PET-OMat-S (machine-learned potential) run on Hg5S2Se2Te in I-4m2 finished: incompressibility = 42 GPa
MACE-MPA-0 (machine-learned potential) run on InAu2PbSn2 in R3m finished: incompressibility = 56 GPa
MACE-MPA-0 (machine-learned potential) run on bismuth oxytelluride (Bi2O2Te) in I4/mmm, #139, on the lattice of Bi2O2Se finished: incompressibility = 116 GPa
GGA-PBEsol run on CaPbZr2O6 in Amm2 finished: incompressibility = 122 GPa
PET-OMat-S (machine-learned potential) run on cubic diamond (carbon) finished: incompressibility = 424 GPa [experiment: bulk modulus 442 GPa (cubic, 298 K)]
DFT-LDA run on B1 yttrium monosulfide finished: incompressibility = 111 GPa [experiment: bulk modulus 93 GPa]
PET-OMat-S (machine-learned potential) run on PtCo2NiSi4 in Pm, #6 finished: incompressibility = 179 GPa
PET-MAD-S 1.6+D3(BJ) (machine-learned potential) run on InSbI6 in R3, #146 finished: incompressibility = 13 GPa
GGA-PBEsol run on In3As2Sb in Imm2, #44 finished: incompressibility = 51 GPa
GGA-PBEsol run on sulvanite-type copper tantalum telluride finished: incompressibility = 36 GPa
PET-OMat-S (machine-learned potential) run on Ti3Mo2N5 in R-3m, #166 finished: incompressibility = 294 GPa
GGA-PBEsol run on InAlS3 in P63/mmc finished: incompressibility = 84 GPa
GGA-PBE run on Ba2HfTiO6 in Fm-3m, #225 finished: incompressibility = 161 GPa
PET-OMat-S+D3(BJ) (machine-learned potential) run on Al6TeO12 in R-3 finished: incompressibility = 219 GPa
PET-OMAD-S (machine-learned potential) run on YScInN3 in I4mm, #107 finished: incompressibility = 170 GPa
PET-MAD-S 1.6 (machine-learned potential) run on ScHfH4 in R-3m, #166 finished: incompressibility = 100 GPa